Calculated properties

BaAuAs2 in Cmcm
functional: DFT-PBEsol
average volume per atom: 24.2 A^3/atom

fcc Au, [110] axis strained uniaxially by +2%
functional: DFT-r2SCAN
density of states N(E) averaged over approximately E_F ± 0.2 eV: 0.270 states/eV per atom
average Fermi velocity: 14.26 10⁵ m/s
direction-averaged Drude plasma frequency: 9.134 eV
product of resistivity and electron mean free path, averaged over directions: 8.539 10⁻¹⁶ Ω m²
uniaxial stress σ (positive in tension): 1.350 GPa
experiment: unstrained Au (Fm-3m): plasma energy = 8.6 eV (Drude model)

monoclinic Pb₆S₅Se in C2/m
functional: SevenNet-l3i5 (machine-learned potential)
enthalpy of formation: -0.55 eV atom⁻¹

monoclinic BaO₃Pb₂ in C2/c
functional: BEEF-vdW
average volume per atom: 23.0 A^3/atom

monoclinic NiSi₂W in Cm
functional: DFT-PBEsol
enthalpy of formation: -0.26 eV atom⁻¹

rhombohedral GaNaSe₂ in R3̄m, same cell size and shape as InGaSe₂
functional: vdW-DF-C09
calculated band gap: 0.23 eV

ZrCuSiAs-type CeCuOSe in P4/nmm, on the lattice of CeCuOTe
functional: DFT-PBEsol
net magnetic moment μ: 0.25 μB per atom

orthorhombic CuHfInSe₃ in Cmcm
functional: DFT-PBEsol
remark: without LO-TO splitting
maximum zone-center phonon frequency (no LO-TO splitting): 215 cm⁻¹

A15 AuTa₃ in Pm3̄n, [001] axis strained uniaxially by +0.5%
functional: PBEsol+SOC
density of states N(E) averaged over approximately E_F ± 0.2 eV: 1.361 states/eV per atom

tetragonal ordered K₀.₂₅Rb₀.₇₅SrBi in I4mm, biaxially strained by +3.6% in the (001) plane, cell otherwise fixed
functional: MN15
calculated minimum direct band gap: 1.887 eV

rhombohedral AlLuO₃ in R3c
functional: DFT-PBEsol
remark: without LO-TO splitting
maximum zone-center phonon frequency (no LO-TO splitting): 738 cm⁻¹

rhombohedral Cl₆SnZr in R3̄
functional: DFT-PBEsol
stiffness matrix element C33: 32.44 GPa
stiffness matrix element C44: 16.23 GPa
VRH Poisson's ratio: 0.247
polycrystalline P-wave velocity: 3.094 km s⁻¹
shear sound speed (polycrystalline): 1.794 km s⁻¹
elastic Debye temperature θ_D: 197.8 K

BaCaV2Ni2Sb4 in C222
functional: DFT-r2SCAN
mass density: 6.151 g/cc
mean nearest-neighbour distance: 2.781 angstrom
unit-cell edge length a: 6.057 angstrom
b lattice parameter: 12.98 angstrom
c-axis lattice parameter: 6.070 angstrom
average nearest-neighbor distance around Ba (CN = 20): 3.821 angstrom

AgIn2AsSe2 in I-4m2
functional: PET-OMAD-S (machine-learned potential)
stiffness matrix element C44: 24.21 GPa
VRH Poisson's ratio: 0.350
polycrystalline P-wave velocity: 3.618 km s⁻¹
shear sound speed (polycrystalline): 1.738 km s⁻¹
elastic Debye temperature θ_D: 192.4 K

monoclinic As₃CdGeIn₂Sb in Cm, [010] axis strained uniaxially by -1.5%
functional: DFT-HSE06
calculated minimum direct band gap: 0.300 eV

VW in Fd-3m, +0.75% biaxial strain in the (111) plane
functional: DFT-HSE06
average volume per atom: 14.4 A^3/atom